Calculated properties

a single Mg adatom on monolayer WSe2, unreacted with the surface
functional: HSE06+D3(BJ)//r2SCAN+rVV10
remark: the same calculation in r2SCAN+rVV10 missed its lab check; the program warned about an electronic state
adsorption energy relative to the isolated gas-phase atom (positive = exothermic): 0.41 eV

single Ru adatom on β-Si3N4(0001) with 6.0 Si-H and 6.0 NH per nm², any adsorbate–surface reaction included
functional: rev-vdW-DF2
remark: the same calculation in r2SCAN+rVV10 missed its lab check; it reacts with the surface, and a lower structure may well be missing
adsorption energy relative to the isolated gas-phase atom (positive = exothermic): 2.75 eV

Ta/Si(100)-p(2×2) (single adatom, clean surface with buckled dimers), not reacted with the substrate
functional: HSE06+D3(BJ)//r2SCAN+rVV10
remark: the same calculation in r2SCAN+rVV10 missed its lab check; may include a change of the surface itself; the program warned about an electronic state
adsorption energy relative to the isolated gas-phase atom (positive = exothermic): 6.56 eV

single Mo adatom on Mo(110), with half a layer of O in threefold hollows (2×1), any adsorbate–surface reaction included
functional: r2SCAN+rVV10
remark: this method missed its lab check; it reacts with the surface, and a lower structure may well be missing
adsorption energy relative to the isolated gas-phase atom (positive = exothermic): 3.69 eV